Simulation summary

| formula | symmetry | functional | density of states N(E) averaged over approximately E_F ± 0.2 eV [states/eV per atom] |
|---|---|---|---|
| LuZrFeGe₂ | C2/m, No. 12 | r2SCAN+rVV10 | 0.606 |